We ran r²SCAN+rVV10 on orthorhombic Cl1 In2 Te1 [Pmmn] and found that its R(450 nm) is 36 %, its R(550 nm) is 39 %, its R(633 nm) is 38 % and its R(650 nm) is 37 %. We ran DFT-r2SCAN on triclinic Ag1 Cs1 F6 Te1 [P1] and found that its calculated minimum vertical band gap in the presence of SOC is 3.75 eV. When orthorhombic Cu1 S3 Sc1 Sn1 [Cmc2<sub>1</sub>] is calculated with DFT-r2SCAN, the electron effective mass m<sub>n</sub>* (density of states) is 2.0 m₀, the effective DOS N<sub>c</sub> (T = 300 K) is 6.9e+19 per cm³, the energy separation to the next conduction band is 0.00 eV, the effective mass (holes) is 1.6 m₀, the m<sub>dh</sub>* is 2.4 m₀ and the effective valence band density of states (300 K) is 9.3e+19 per cm³. We ran DFT-r2SCAN on orthorhombic Ru3 Ta2 V1 [Cmmm] and found that its DOS at E<sub>F</sub> with SOC is 0.89 per eV per atom and its atomisation energy per atom including spin-orbit effects is 6.64 eV atom⁻¹. We ran DFT-r2SCAN on RhCuAg [P4/nmm] and found that its rhodium electric field gradient (V<sub>zz</sub>) is -1.83 ×10²¹ V/m², its rhodium electric field gradient (EFG) asymmetry parameter is 0.00, its copper electric field gradient (V<sub>zz</sub>) is 0.26 ×10²¹ V/m², its copper electric field gradient (EFG) asymmetry parameter is 0.00, its Cu NQCC (absolute value) is 1.37 MHz and its highest-frequency Cu NQR line is 0.686 MHz. When orthorhombic B6 Os1 Tm2 [Pbam] is calculated with DFT-r2SCAN, the mean imaginary part of the interband dielectric function from 800 to 2500 nm is 11. When orthorhombic B2 Bi1 Ca1 Ga1 O7 [Cmm2] is calculated with DFT-r2SCAN, the Pugh's ductility index (B/G) is 2.02, the longitudinal acoustic velocity is 6.67 km s⁻¹, the v<sub>t</sub> is 3.65 km s⁻¹, the mean sound velocity v<sub>m</sub> is 4.07 km s⁻¹, the θ<sub>D</sub> is 545 K and the minimum lattice thermal conductivity κ<sub>min</sub> is 1.6 W/(m·K). We ran DFT-r2SCAN on Ta3Rh4Cu [Pmma] and found that its CIE L* is 81, its a* is 0.00, its CIELAB b* is 3 and its CIE 1976 a,b chroma is 3.